Relaxed structures from a DFT study of a neutral As atom on Si's site in clean Si(001)-2×1, strained by −1.5% in its plane

They can include metastable forms, forms that only their symmetry keeps from distorting, and reference structures, such as a clean host or a free molecule. Many lattices were held, and may come from another functional. Learned potentials proposed many of the starting structures, and made any amorphous part.

A slab (1 As, 32 H and 223 Si atoms, net moment 1 μB), relaxed in r2SCAN+rVV10 with the first 64 atoms held:
256
Lattice="15.1441 0 0 0 15.1441 0 0 0 32.5" pbc="T T F"
H 1.122 1.893 6
H 2.664 1.893 6
H 4.908 1.893 6
H 6.45 1.893 6
H 8.694 1.893 6
H 10.236 1.893 6
H 12.48 1.893 6
H 14.022 1.893 6
H 1.122 5.679 6
H 2.664 5.679 6
H 4.908 5.679 6
H 6.45 5.679 6
H 8.694 5.679 6
H 10.236 5.679 6
H 12.48 5.679 6
H 14.022 5.679 6
H 1.122 9.465 6
H 2.664 9.465 6
H 4.908 9.465 6
H 6.45 9.465 6
H 8.694 9.465 6
H 10.236 9.465 6
H 12.48 9.465 6
H 14.022 9.465 6
H 1.122 13.251 6
H 2.664 13.251 6
H 4.908 13.251 6
H 6.45 13.251 6
H 8.694 13.251 6
H 10.236 13.251 6
H 12.48 13.251 6
H 14.022 13.251 6
Si 0 1.893 6.98
Si 3.786 1.893 6.98
Si 7.572 1.893 6.98
Si 11.358 1.893 6.98
Si 0 5.679 6.98
Si 3.786 5.679 6.98
Si 7.572 5.679 6.98
Si 11.358 5.679 6.98
Si 0 9.465 6.98
Si 3.786 9.465 6.98
Si 7.572 9.465 6.98
Si 11.358 9.465 6.98
Si 0 13.251 6.98
Si 3.786 13.251 6.98
Si 7.572 13.251 6.98
Si 11.358 13.251 6.98
Si 0 0 8.354
Si 3.786 0 8.354
Si 7.572 0 8.354
Si 11.358 0 8.354
Si 0 3.786 8.354
Si 3.786 3.786 8.354
Si 7.572 3.786 8.354
Si 11.358 3.786 8.354
Si 0 7.572 8.354
Si 3.786 7.572 8.354
Si 7.572 7.572 8.354
Si 11.358 7.572 8.354
Si 0 11.358 8.354
Si 3.786 11.358 8.354
Si 7.572 11.358 8.354
Si 11.358 11.358 8.354
Si 1.893 0 9.719
Si 5.679 0 9.727
Si 9.465 0 9.72
Si 13.251 0 9.727
Si 1.893 3.786 9.72
Si 5.679 3.786 9.727
Si 9.465 3.786 9.72
Si 13.251 3.786 9.727
Si 1.893 7.572 9.72
Si 5.679 7.572 9.727
Si 9.465 7.572 9.72
Si 13.251 7.572 9.727
Si 1.893 11.358 9.72
Si 5.679 11.358 9.727
Si 9.465 11.358 9.72
Si 13.251 11.358 9.727
Si 1.893 1.893 11.088
Si 5.679 1.893 11.102
Si 9.465 1.893 11.088
Si 13.251 1.892 11.102
Si 1.893 5.679 11.088
Si 5.678 5.679 11.102
Si 9.465 5.679 11.088
Si 13.251 5.679 11.102
Si 1.893 9.465 11.088
Si 5.678 9.465 11.102
Si 9.465 9.465 11.088
Si 13.251 9.465 11.102
Si 1.893 13.252 11.088
Si 5.679 13.251 11.102
Si 9.465 13.251 11.088
Si 13.251 13.252 11.102
Si 0.008 1.891 12.467
Si 3.778 1.892 12.468
Si 7.579 1.892 12.467
Si 11.35 1.893 12.467
Si 0.008 5.679 12.467
Si 3.777 5.679 12.468
Si 7.579 5.678 12.467
Si 11.35 5.679 12.468
Si 0.007 9.465 12.467
Si 3.777 9.465 12.468
Si 7.579 9.465 12.467
Si 11.35 9.465 12.467
Si 0.008 13.252 12.467
Si 3.778 13.252 12.467
Si 7.579 13.251 12.467
Si 11.35 13.252 12.467
Si 0.011 -0.001 13.842
Si 3.771 0 13.841
Si 7.581 -0.001 13.841
Si 11.342 0 13.841
Si 0.016 3.784 13.839
Si 3.775 3.785 13.84
Si 7.587 3.785 13.84
Si 11.348 3.785 13.84
Si 0.009 7.572 13.84
Si 3.769 7.572 13.841
Si 7.579 7.571 13.84
Si 11.341 7.572 13.84
Si 0.015 11.359 13.839
Si 3.775 11.359 13.84
Si 7.587 11.358 13.839
Si 11.348 11.359 13.84
Si 1.891 0 15.242
Si 5.675 0 15.189
Si 9.46 0 15.24
Si 13.247 0 15.187
Si 1.895 3.784 15.239
Si 5.682 3.784 15.186
Si 9.468 3.784 15.238
Si 13.256 3.784 15.186
Si 1.888 7.572 15.24
Si 5.674 7.572 15.188
Si 9.459 7.572 15.238
Si 13.246 7.572 15.186
Si 1.895 11.359 15.238
Si 5.682 11.359 15.186
Si 9.468 11.359 15.237
Si 13.256 11.36 15.186
Si 5.676 5.677 16.548
Si 13.251 5.677 16.546
Si 5.676 9.467 16.549
Si 13.251 9.467 16.546
Si 1.894 1.893 16.626
Si 5.68 1.893 16.552
Si 9.464 1.893 16.624
Si 13.251 1.892 16.55
Si 1.891 5.677 16.622
Si 9.461 5.678 16.62
Si 1.891 9.467 16.622
Si 9.461 9.466 16.62
Si 1.894 13.25 16.625
Si 5.68 13.25 16.551
Si 9.464 13.251 16.624
Si 13.251 13.252 16.55
Si 3.825 1.895 17.963
Si 7.535 1.894 17.962
Si 11.396 1.89 17.959
Si 15.106 1.89 17.96
Si 3.821 5.677 17.959
Si 7.53 5.676 17.957
Si 11.395 5.673 17.952
Si 15.104 5.677 17.958
Si 3.821 9.466 17.959
Si 7.53 9.468 17.957
Si 11.395 9.469 17.952
Si 15.104 9.467 17.959
Si 3.825 13.248 17.963
Si 7.535 13.25 17.962
Si 11.396 13.252 17.959
Si 15.106 13.254 17.96
Si 3.866 -0.001 19.333
Si 7.538 0 19.335
Si 11.437 -0.001 19.336
Si 15.107 0 19.339
Si 3.825 3.788 19.338
Si 7.493 3.787 19.338
Si 11.389 3.783 19.331
Si 15.065 3.783 19.33
Si 3.864 7.571 19.328
Si 7.527 7.572 19.323
Si 11.439 7.571 19.314
Si 15.111 7.572 19.33
Si 3.825 11.355 19.338
Si 7.493 11.357 19.338
Si 11.389 11.36 19.331
Si 15.065 11.361 19.33
Si 1.92 -0.001 20.591
Si 9.492 -0.001 20.594
Si 1.867 3.786 20.589
Si 9.441 3.785 20.598
Si 1.92 7.572 20.59
Si 9.492 7.572 20.56
Si 1.866 11.358 20.589
Si 9.44 11.359 20.598
Si 5.706 0 20.816
Si 13.275 0 20.823
Si 5.655 3.793 20.826
Si 13.221 3.778 20.809
Si 5.699 7.572 20.813
Si 13.273 7.572 20.803
Si 5.655 11.35 20.826
Si 13.221 11.365 20.809
Si 1.89 1.893 21.939
Si 9.46 1.89 21.948
Si 1.893 5.678 21.94
Si 9.434 5.695 21.914
Si 9.433 9.449 21.914
Si 1.893 9.466 21.939
Si 1.89 13.25 21.94
Si 9.46 13.253 21.948
Si 5.675 1.892 22.229
Si 13.243 1.894 22.237
Si 5.689 5.689 22.242
Si 13.263 5.679 22.211
Si 5.688 9.455 22.241
Si 13.262 9.465 22.211
Si 13.243 13.249 22.238
Si 5.674 13.252 22.229
Si 11.248 5.705 23.436
Si 11.246 9.44 23.436
Si 3.681 1.783 23.491
Si 11.248 1.772 23.506
Si 0.099 2.004 23.491
Si 7.664 2.006 23.496
Si 0.101 5.562 23.491
Si 7.709 5.661 23.47
Si 3.686 5.794 23.492
Si 3.686 9.352 23.491
Si 7.708 9.483 23.471
Si 0.101 9.578 23.49
Si 0.098 13.136 23.492
Si 7.663 13.137 23.497
Si 3.681 13.363 23.492
Si 11.248 13.373 23.506
Si 2.797 3.789 24.233
Si 10.312 3.751 24.241
Si 0.981 7.57 24.232
Si 2.797 11.356 24.233
Si 10.31 11.394 24.241
Si 0.986 15.142 24.233
Si 8.551 -0.001 24.252
Si 10.484 7.572 24.609
Si 8.106 3.832 24.94
As 8.084 7.572 24.892
Si 8.105 11.311 24.942
Si 3.198 0.001 24.985
Si 10.767 0 24.999
Si 0.583 3.783 24.987
Si 3.191 7.573 24.983
Si 0.583 11.357 24.987

A slab (1 As, 32 H and 223 Si atoms, net moment 1 μB), relaxed in r2SCAN+rVV10 with the first 64 atoms held:
256
Lattice="15.1441 0 0 0 15.1441 0 0 0 32.5" pbc="T T F"
H 1.122 1.893 6
H 2.664 1.893 6
H 4.908 1.893 6
H 6.45 1.893 6
H 8.694 1.893 6
H 10.236 1.893 6
H 12.48 1.893 6
H 14.022 1.893 6
H 1.122 5.679 6
H 2.664 5.679 6
H 4.908 5.679 6
H 6.45 5.679 6
H 8.694 5.679 6
H 10.236 5.679 6
H 12.48 5.679 6
H 14.022 5.679 6
H 1.122 9.465 6
H 2.664 9.465 6
H 4.908 9.465 6
H 6.45 9.465 6
H 8.694 9.465 6
H 10.236 9.465 6
H 12.48 9.465 6
H 14.022 9.465 6
H 1.122 13.251 6
H 2.664 13.251 6
H 4.908 13.251 6
H 6.45 13.251 6
H 8.694 13.251 6
H 10.236 13.251 6
H 12.48 13.251 6
H 14.022 13.251 6
Si 0 1.893 6.98
Si 3.786 1.893 6.98
Si 7.572 1.893 6.98
Si 11.358 1.893 6.98
Si 0 5.679 6.98
Si 3.786 5.679 6.98
Si 7.572 5.679 6.98
Si 11.358 5.679 6.98
Si 0 9.465 6.98
Si 3.786 9.465 6.98
Si 7.572 9.465 6.98
Si 11.358 9.465 6.98
Si 0 13.251 6.98
Si 3.786 13.251 6.98
Si 7.572 13.251 6.98
Si 11.358 13.251 6.98
Si 0 0 8.354
Si 3.786 0 8.354
Si 7.572 0 8.354
Si 11.358 0 8.354
Si 0 3.786 8.354
Si 3.786 3.786 8.354
Si 7.572 3.786 8.354
Si 11.358 3.786 8.354
Si 0 7.572 8.354
Si 3.786 7.572 8.354
Si 7.572 7.572 8.354
Si 11.358 7.572 8.354
Si 0 11.358 8.354
Si 3.786 11.358 8.354
Si 7.572 11.358 8.354
Si 11.358 11.358 8.354
Si 1.893 0 9.719
Si 5.679 0 9.727
Si 9.465 0 9.72
Si 13.251 0 9.727
Si 1.893 3.786 9.72
Si 5.679 3.786 9.727
Si 9.465 3.786 9.72
Si 13.251 3.786 9.727
Si 1.893 7.572 9.72
Si 5.679 7.572 9.727
Si 9.465 7.572 9.72
Si 13.251 7.572 9.727
Si 1.893 11.358 9.72
Si 5.679 11.358 9.727
Si 9.465 11.358 9.72
Si 13.251 11.358 9.727
Si 1.893 1.893 11.088
Si 5.679 1.893 11.102
Si 9.465 1.893 11.088
Si 13.251 1.893 11.102
Si 1.893 5.679 11.088
Si 5.679 5.679 11.102
Si 9.465 5.679 11.089
Si 13.251 5.679 11.102
Si 1.893 9.465 11.088
Si 5.679 9.465 11.102
Si 9.465 9.465 11.088
Si 13.251 9.465 11.102
Si 1.893 13.252 11.088
Si 5.678 13.252 11.102
Si 9.465 13.251 11.088
Si 13.251 13.251 11.101
Si 0.008 1.892 12.467
Si 3.777 1.893 12.468
Si 7.579 1.893 12.467
Si 11.35 1.893 12.467
Si 0.008 5.679 12.468
Si 3.778 5.68 12.468
Si 7.58 5.679 12.468
Si 11.351 5.679 12.467
Si 0.008 9.465 12.468
Si 3.778 9.466 12.468
Si 7.58 9.465 12.468
Si 11.35 9.466 12.467
Si 0.008 13.252 12.467
Si 3.778 13.252 12.468
Si 7.579 13.251 12.467
Si 11.35 13.252 12.467
Si 0.015 0 13.842
Si 3.774 0 13.841
Si 7.587 0 13.841
Si 11.348 0 13.841
Si 0.01 3.785 13.839
Si 3.769 3.786 13.84
Si 7.58 3.786 13.84
Si 11.342 3.786 13.839
Si 0.016 7.572 13.841
Si 3.776 7.573 13.84
Si 7.588 7.572 13.84
Si 11.35 7.573 13.84
Si 0.01 11.36 13.839
Si 3.769 11.359 13.84
Si 7.581 11.359 13.84
Si 11.343 11.359 13.839
Si 1.896 0 15.242
Si 5.681 0 15.187
Si 9.468 0 15.239
Si 13.254 0 15.189
Si 1.889 3.785 15.239
Si 5.674 3.786 15.187
Si 9.461 3.785 15.237
Si 13.248 3.784 15.185
Si 1.897 7.572 15.24
Si 5.683 7.572 15.187
Si 9.47 7.572 15.238
Si 13.255 7.573 15.188
Si 1.889 11.36 15.239
Si 5.674 11.359 15.187
Si 9.461 11.359 15.237
Si 13.248 11.36 15.185
Si 5.676 1.892 16.549
Si 5.679 5.679 16.548
Si 13.254 5.676 16.547
Si 5.679 9.466 16.548
Si 13.254 9.469 16.547
Si 1.891 1.894 16.625
Si 9.464 1.893 16.623
Si 13.249 1.894 16.551
Si 1.892 5.678 16.623
Si 9.468 5.678 16.62
Si 1.892 9.467 16.623
Si 9.468 9.466 16.62
Si 1.891 13.251 16.626
Si 5.676 13.252 16.55
Si 9.463 13.251 16.623
Si 13.249 13.251 16.552
Si 3.823 1.892 17.961
Si 7.531 1.892 17.958
Si 11.393 1.894 17.961
Si 15.104 1.895 17.961
Si 3.824 5.677 17.958
Si 7.536 5.677 17.955
Si 11.4 5.673 17.955
Si 15.107 5.68 17.961
Si 3.824 9.467 17.958
Si 7.536 9.468 17.955
Si 11.4 9.471 17.955
Si 15.107 9.467 17.961
Si 11.393 13.25 17.962
Si 3.823 13.252 17.962
Si 7.532 13.254 17.958
Si 15.104 13.251 17.962
Si 3.819 0.001 19.337
Si 7.489 0.001 19.333
Si 11.388 0 19.334
Si 15.06 0.001 19.333
Si 3.866 3.785 19.333
Si 7.535 3.784 19.329
Si 11.434 3.785 19.338
Si 15.106 3.787 19.336
Si 3.817 7.572 19.327
Si 7.496 7.573 19.322
Si 11.409 7.572 19.314
Si 15.063 7.573 19.334
Si 3.865 11.359 19.334
Si 7.535 11.361 19.33
Si 11.433 11.359 19.339
Si 15.106 11.358 19.337
Si 1.863 0.002 20.591
Si 9.434 0.001 20.592
Si 1.919 3.787 20.59
Si 9.483 3.781 20.595
Si 1.866 7.573 20.59
Si 9.455 7.573 20.559
Si 1.919 11.359 20.591
Si 9.483 11.364 20.596
Si 5.651 0.001 20.82
Si 13.219 0 20.816
Si 5.709 3.784 20.815
Si 13.276 3.789 20.822
Si 5.652 7.573 20.802
Si 13.224 7.573 20.818
Si 5.709 11.361 20.815
Si 13.275 11.356 20.823
Si 1.891 1.895 21.941
Si 9.461 1.89 21.947
Si 1.893 5.68 21.939
Si 9.501 5.691 21.909
Si 1.893 9.466 21.941
Si 9.501 9.454 21.909
Si 1.891 13.252 21.94
Si 9.461 13.256 21.946
Si 5.681 1.895 22.236
Si 13.25 1.892 22.231
Si 5.672 5.686 22.219
Si 13.244 5.683 22.237
Si 5.671 9.46 22.22
Si 13.243 9.462 22.238
Si 5.681 13.251 22.235
Si 13.25 13.253 22.231
Si 7.702 5.759 23.421
Si 7.702 9.385 23.421
Si 0.1 1.781 23.494
Si 7.674 1.78 23.504
Si 3.683 2.007 23.492
Si 11.255 1.997 23.492
Si 3.684 5.569 23.492
Si 11.233 5.6 23.478
Si 0.1 5.791 23.49
Si 0.099 9.351 23.492
Si 11.233 9.547 23.478
Si 3.685 9.58 23.494
Si 3.683 13.142 23.491
Si 11.255 13.151 23.491
Si 0.1 13.362 23.493
Si 7.673 13.364 23.504
Si 2.793 0.003 24.234
Si 10.364 0.002 24.244
Si 0.988 3.787 24.233
Si 8.592 3.773 24.244
Si 2.798 7.574 24.235
Si 0.988 11.356 24.234
Si 8.589 11.371 24.244
Si 10.615 7.573 24.552
As 8.203 7.572 24.914
Si 0.581 -0.001 24.988
Si 8.151 0 25
Si 3.202 3.788 24.986
Si 10.796 3.797 24.956
Si 0.586 7.571 24.985
Si 3.202 11.362 24.986
Si 10.794 11.35 24.954

A slab (1 As, 32 H and 223 Si atoms, net moment 1 μB), relaxed in r2SCAN+rVV10 with the first 64 atoms held:
256
Lattice="15.1441 0 0 0 15.1441 0 0 0 32.5" pbc="T T F"
H 1.122 1.893 6
H 2.664 1.893 6
H 4.908 1.893 6
H 6.45 1.893 6
H 8.694 1.893 6
H 10.236 1.893 6
H 12.48 1.893 6
H 14.022 1.893 6
H 1.122 5.679 6
H 2.664 5.679 6
H 4.908 5.679 6
H 6.45 5.679 6
H 8.694 5.679 6
H 10.236 5.679 6
H 12.48 5.679 6
H 14.022 5.679 6
H 1.122 9.465 6
H 2.664 9.465 6
H 4.908 9.465 6
H 6.45 9.465 6
H 8.694 9.465 6
H 10.236 9.465 6
H 12.48 9.465 6
H 14.022 9.465 6
H 1.122 13.251 6
H 2.664 13.251 6
H 4.908 13.251 6
H 6.45 13.251 6
H 8.694 13.251 6
H 10.236 13.251 6
H 12.48 13.251 6
H 14.022 13.251 6
Si 0 1.893 6.98
Si 3.786 1.893 6.98
Si 7.572 1.893 6.98
Si 11.358 1.893 6.98
Si 0 5.679 6.98
Si 3.786 5.679 6.98
Si 7.572 5.679 6.98
Si 11.358 5.679 6.98
Si 0 9.465 6.98
Si 3.786 9.465 6.98
Si 7.572 9.465 6.98
Si 11.358 9.465 6.98
Si 0 13.251 6.98
Si 3.786 13.251 6.98
Si 7.572 13.251 6.98
Si 11.358 13.251 6.98
Si 0 0 8.354
Si 3.786 0 8.354
Si 7.572 0 8.354
Si 11.358 0 8.354
Si 0 3.786 8.354
Si 3.786 3.786 8.354
Si 7.572 3.786 8.354
Si 11.358 3.786 8.354
Si 0 7.572 8.354
Si 3.786 7.572 8.354
Si 7.572 7.572 8.354
Si 11.358 7.572 8.354
Si 0 11.358 8.354
Si 3.786 11.358 8.354
Si 7.572 11.358 8.354
Si 11.358 11.358 8.354
Si 1.893 -0.001 9.72
Si 5.679 -0.001 9.727
Si 9.465 0 9.72
Si 13.251 0 9.727
Si 1.893 3.785 9.72
Si 5.679 3.786 9.727
Si 9.465 3.785 9.72
Si 13.251 3.785 9.727
Si 1.893 7.572 9.72
Si 5.679 7.571 9.727
Si 9.465 7.571 9.72
Si 13.251 7.571 9.727
Si 1.893 11.357 9.72
Si 5.679 11.357 9.727
Si 9.465 11.358 9.72
Si 13.251 11.358 9.727
Si 1.892 1.892 11.089
Si 5.679 1.892 11.102
Si 9.465 1.892 11.089
Si 13.251 1.892 11.102
Si 1.892 5.678 11.088
Si 5.679 5.678 11.102
Si 9.466 5.678 11.088
Si 13.251 5.678 11.102
Si 1.892 9.464 11.089
Si 5.679 9.464 11.102
Si 9.465 9.464 11.089
Si 13.251 9.464 11.102
Si 5.679 13.25 11.102
Si 1.892 13.25 11.088
Si 9.465 13.251 11.089
Si 13.251 13.251 11.102
Si 0.007 1.891 12.468
Si 3.777 1.892 12.467
Si 7.58 1.891 12.468
Si 11.35 1.892 12.468
Si 0.007 5.676 12.468
Si 3.777 5.677 12.467
Si 7.58 5.677 12.467
Si 11.35 5.677 12.468
Si 0.006 9.464 12.468
Si 3.778 9.464 12.467
Si 7.58 9.464 12.468
Si 11.35 9.464 12.468
Si 0.007 13.249 12.467
Si 7.58 13.25 12.467
Si 3.777 13.251 12.467
Si 11.351 13.25 12.468
Si 3.77 -0.001 13.84
Si 11.343 -0.001 13.841
Si 0.014 3.784 13.841
Si 3.775 3.784 13.84
Si 7.589 3.784 13.839
Si 11.349 3.784 13.841
Si 0.008 7.57 13.84
Si 3.769 7.57 13.839
Si 7.581 7.57 13.839
Si 11.343 7.57 13.84
Si 0.012 11.357 13.84
Si 3.775 11.357 13.838
Si 7.588 11.357 13.84
Si 11.349 11.357 13.84
Si 0.009 15.142 13.841
Si 7.581 15.142 13.841
Si 1.889 -0.001 15.238
Si 1.896 3.784 15.239
Si 5.683 3.782 15.185
Si 9.469 3.781 15.239
Si 13.254 3.782 15.19
Si 1.888 7.571 15.238
Si 5.674 7.57 15.185
Si 9.461 7.569 15.238
Si 13.247 7.569 15.188
Si 1.894 11.359 15.236
Si 5.681 11.358 15.184
Si 9.47 11.357 15.238
Si 13.253 11.356 15.19
Si 5.674 15.142 15.187
Si 9.461 15.141 15.239
Si 13.247 15.141 15.188
Si 5.681 1.89 16.549
Si 5.678 5.675 16.545
Si 5.675 9.466 16.544
Si 5.677 13.249 16.549
Si 1.893 1.891 16.623
Si 9.468 1.888 16.623
Si 13.254 1.888 16.552
Si 1.89 5.677 16.622
Si 9.467 5.675 16.621
Si 13.249 5.676 16.551
Si 1.887 9.466 16.618
Si 9.465 9.463 16.619
Si 13.248 9.461 16.551
Si 9.465 13.248 16.625
Si 13.247 13.249 16.554
Si 1.89 13.25 16.622
Si 7.531 9.47 17.95
Si 3.826 1.891 17.958
Si 7.537 1.885 17.959
Si 11.399 1.881 17.96
Si 15.11 1.888 17.962
Si 3.824 5.678 17.955
Si 7.535 5.673 17.953
Si 11.394 5.673 17.963
Si 15.105 5.674 17.96
Si 3.818 9.474 17.951
Si 11.392 9.457 17.961
Si 15.104 9.462 17.959
Si 11.392 13.248 17.967
Si 15.104 13.25 17.961
Si 3.821 13.255 17.957
Si 7.532 13.251 17.958
Si 3.871 0.001 19.335
Si 3.822 3.786 19.33
Si 7.502 3.781 19.327
Si 11.404 3.775 19.329
Si 15.066 3.782 19.334
Si 3.852 7.579 19.315
Si 7.533 7.574 19.311
Si 11.429 7.566 19.34
Si 15.099 7.567 19.331
Si 11.386 11.348 19.334
Si 3.814 11.364 19.331
Si 7.487 11.357 19.33
Si 15.057 11.355 19.331
Si 7.542 15.138 19.337
Si 11.434 15.139 19.345
Si 15.109 15.14 19.337
Si 1.923 -0.001 20.59
Si 9.449 3.739 20.583
Si 1.872 3.785 20.59
Si 1.913 7.573 20.582
Si 9.469 7.565 20.591
Si 9.43 11.345 20.59
Si 1.859 11.361 20.588
Si 9.488 15.135 20.607
Si 5.713 0.006 20.818
Si 13.281 -0.001 20.823
Si 5.661 3.766 20.808
Si 13.229 3.774 20.819
Si 5.701 7.601 20.784
Si 13.272 7.562 20.822
Si 5.645 11.373 20.812
Si 13.217 11.353 20.816
Si 1.902 1.892 21.939
Si 9.548 5.645 21.887
Si 1.907 5.683 21.934
Si 1.883 9.464 21.929
Si 9.451 9.452 21.947
Si 9.463 13.231 21.941
Si 1.893 13.251 21.943
Si 9.493 1.872 21.967
Si 5.701 1.89 22.244
Si 13.247 1.888 22.241
Si 5.634 5.7 22.162
Si 13.249 5.667 22.232
Si 5.66 9.476 22.217
Si 13.243 9.459 22.228
Si 13.249 13.244 22.229
Si 5.685 13.26 22.236
As 7.703 5.619 23.421
Si 3.696 1.78 23.487
Si 11.256 1.816 23.5
Si 0.108 2.002 23.485
Si 7.697 2.039 23.505
Si 0.11 5.561 23.486
Si 11.246 5.714 23.489
Si 3.692 5.8 23.505
Si 3.67 9.359 23.481
Si 11.245 9.358 23.49
Si 0.095 9.572 23.488
Si 7.639 9.632 23.494
Si 0.099 13.136 23.493
Si 7.683 13.172 23.494
Si 3.688 13.369 23.494
Si 11.257 13.355 23.49
Si 8.588 0.034 24.231
Si 2.812 3.783 24.234
Si 0.99 7.568 24.228
Si 8.621 7.667 24.18
Si 2.792 11.366 24.229
Si 10.362 11.362 24.236
Si 0.988 15.141 24.234
Si 10.54 3.767 24.543
Si 3.202 0.004 24.985
Si 10.793 0.003 24.958
Si 0.599 3.783 24.98
Si 8.186 3.805 25.044
Si 10.795 7.538 24.951
Si 3.203 7.586 24.991
Si 0.58 11.352 24.983
Si 8.15 11.39 24.996
